Calculated properties

[r2SCAN+D3(BJ)-ATM] SrCuInS3 (space group #11): average electron effective mass = 0.27 m_e
[PET-MAD-S 1.6 (machine-learned potential)] Zn2Sn2P3Sb (space group C2), Bi substituting for Sb, 1 in 4: substitution energy E_sub = 0.45 eV
[LDA] InSbSe3, neutral Va_Se center (next to 1 In and 2 Sb) in a sheet, 20 atoms/cell: CBM depth below vacuum = 5.06 eV
[PBEsol] Pt2Ni2Cu3Ru (space group #107): E_f = 0.10 eV/atom
[HISS] SrAgCu2Sb2 (space group P-3m1), (10-10) surface, 7.6 Å film (remark: doubtful: it includes the strain energy of another functional's geometry): surface energy = 0.73 J m-2
[PBEsol] In3Ga3PAs5 (space group #6): calculated HOMO-LUMO energy gap ΔE_HL = 0.045 eV
[MACE-MPA-0 (machine-learned potential)] La2Ni2O5 (space group #15): V/N = 13.3 A^3/atom
[PET-OMat-S (machine-learned potential)] La3PSe2 (space group #71): V/N = 28.2 A^3/atom
[r2SCAN] Pb4SnSeTe4 (space group I4mm), neutral Pb vacancy (site 4 of 4), 30-atom cell, from the pure elements: formation enthalpy = 1.96 eV
[PBEsol] CeN (space group Fm-3m), (110) surface, 5.3 Å film (remark: doubtful: two programs disagree under PBEsol): density of states N(E) averaged over approximately E_F ± 0.2 eV = 2.741 states/eV per atom
[DD-r2SCANH] SiSe2 (silicon(IV) selenide) (space group #14), Te_Se center (site 3 of 4), substitution level 1/32: calculated widest DOS gap near the Fermi level E_F = 3.511 eV, calculated HOMO-LUMO energy gap ΔE_HL = 3.511 eV [experimental value: undoped SiSe2 (phase not stated): band gap 2.4 eV]
[r2SCAN] MgPdGa (space group Pnma), (100) surface, 11.6 Å film: mean NN distance = 2.617 Å, distance between the top and bottom atomic planes of the slab = 10.89 Å, shortest interatomic distance = 2.484 Å
[HSE06] SrCuO6I (space group P312), neutral H interstitial, 27-atom cell, from the pure elements (remark: doubtful: two programs disagree under PBEsol): formation enthalpy = -1.36 eV
[rev-vdW-DF2] V2Pd3 (space group Cmcm): density of states N(E) averaged over approximately E_F ± 0.2 eV = 1.316 states/eV per atom
[r2SCAN+rVV10] V2Mn3Al (101) (space group #123), 8.2 Å thick layer (remark: doubtful): magnetization M = 1.40 μB per atom
[r2SCAN] Sc5FeZn4 (space group #123), Al_Zn center (next to 8 Sc and 6 Zn), substitution level 1/16: density of states N(E) averaged over approximately E_F ± 0.4 eV = 0.678 states/eV per atom
[r2SCAN] Sr2Ga3 (space group Cmcm): density of states N(E) averaged over approximately E_F ± 0.4 eV = 0.520 states/eV per atom, modulus of rigidity (Hill average) = 29.53 GPa, Young's modulus (Voigt–Reuss–Hill average) = 71.02 GPa, ν_H = 0.203, isotropic aggregate V_P = 4.158 km s⁻¹, shear sound speed (polycrystalline) = 2.539 km s⁻¹
[HISS] Co2Ga2Sn (space group P-3m1), neutral Ga-on-Co antisite, 30-atom cell: density of states N(E) averaged over approximately E_F ± 0.4 eV = 0.291 states/eV per atom
[HSEsol] Ca2CuO3 (space group Immm), (100) surface, 9.7 Å film: work function = 3.07 eV
[LDA] Al2InGa3PAs5 (space group #146) (remark: doubtful): calculated energy gap = 0.49 eV
[r2SCAN+rVV10+SOC] Pt2PdAl (space group #69): density of states N(E) averaged over approximately E_F ± 0.4 eV = 0.533 states/eV per atom
[PBEsol] BaCoSi2 (space group #59), Sr_Ba center, substitution level 1/8: density of states N(E) averaged over approximately E_F ± 0.4 eV = 0.541 states/eV per atom
[r2SCAN+rVV10] RuIr3 (space group #139), Co_Ru center, substitution level 1/8 (remark: doubtful): net spin magnetisation per cell = 2.523 μB
[r2SCAN] B5PAs2Sb2 (010) (space group #44), 5.2 Å thick layer: work function = 5.33 eV
[MACE-MPA-0 (machine-learned potential)] AuAl (space group #193): V/N = 19.2 A^3/atom
[PET-OMAD-S (machine-learned potential)] HfAu5 (100) (space group #12), 13.2 Å thick layer: surface energy = 1.30 J m-2
[PBEsol] W2RuSe4 (space group #2), P_Se center (site 3 of 4), substitution level 1/16: substitution energy E_sub = 1.35 eV
[LDA] CuBS2 (space group I-42d), Zr substituting for Cu, 1 in 10 (remark: doubtful: it includes the strain energy of another functional's geometry): substitution energy E_sub = 2.18 eV
[r2SCAN] MoCoNi2Si5 (100) (space group #119), 5.6 Å thick layer: density of states N(E) averaged over approximately E_F ± 0.2 eV = 0.611 states/eV per atom
[r2SCAN+rVV10] Ti3Co5Al2 (110) (space group #123), 4.1 Å thick layer (remark: doubtful): work function = 4.48 eV
[SOGGA] Na5AuBr2Cl2 (space group #12) (remark: doubtful): average electron effective mass = 0.57 m_e
[r2SCAN] Ta8Mo (space group #139), neutral H_i center, 27 atoms/cell: largest atomic shift in the host crystal = 0.071 Å